Simulation summary

With HSE06, we obtain for a CrGeO4(1 1 0) slab (space group I41md, No. 109) (film thickness 8.8 Å) a net magnetic moment of 0.33 μB per atom. Calculations on a GaCo2Ge(1 1 0) slab (space group Fm-3m, No. 225) (film thickness 6.1 Å) with r2SCAN yield a net magnetic moment of 0.33 μB per atom. With HSE06+D3(BJ), we obtain for a nanosheet of MoCu2Cl6 (space group R3, No. 146) (1-layer slab) a net magnetic moment of 0.22 μB per atom. With TASK, we obtain for a CuPd2Fe(1 0 0) slab (space group I4/mmm, No. 139) (film thickness 9.7 Å) a net magnetic moment of 1.02 μB per atom. Calculations on an Al2Co3Mo(1 1 0) slab (space group P4/mmm, No. 123) (film thickness 3.9 Å) with PBEsol+SOC (remark: doubtful) yield a net magnetic moment of 0.20 μB per atom. With HSE06, we obtain for VK2Br6 (space group Fm-3m, No. 225) a net magnetic moment of 0.11 μB per atom. With LDA, we obtain for RuLi2Br6 (space group P-31m, No. 162) a net magnetic moment of 0.21 μB per atom. With HSE06, we obtain for a slab model of the (001) surface of VSiO3 (approximately 10 Å thick, indexed in the ordered unit cell, with Se on the outermost O sites) a net magnetic moment of 0.50 μB per atom. Calculations on a trirutile VTa2O6(1 0 0) slab (film thickness 9.5 Å) with r2SCAN (remark: not the ground state) yield a net magnetic moment of 0.33 μB per atom. With PBEsol, we obtain for Mn3Mo2CrFe6 (space group Immm, No. 71) a net magnetic moment of 1.23 μB per atom. Calculations on MnTeMoO6 (space group P21212, No. 18) with HSE03 (remark: not the ground state) yield a net magnetic moment of 0.56 μB per atom. Calculations on Ni4Pt4Fe (space group I4/mmm, No. 139) with r2SCAN yield a net magnetic moment of 0.90 μB per atom. Calculations on AlMn2Ta (space group Fm-3m, No. 225) with LDA yield a net magnetic moment of 0.48 μB per atom. With PBEsol, we obtain for a Co2HoSi2(1 0 0) slab (space group I4/mmm, No. 139) (film thickness 3.8 Å) a net magnetic moment of 0.72 μB per atom. With r2SCAN, we obtain for the (11-20) surface of potassium chromium disulfide (KCrS2) (space group P-3m1, No. 164) (film thickness 5.4 Å) a net magnetic moment of 0.58 μB per atom. Calculations on LaIrSbO6 (space group P312) with PBEsol yield a net magnetic moment of 0.11 μB per atom.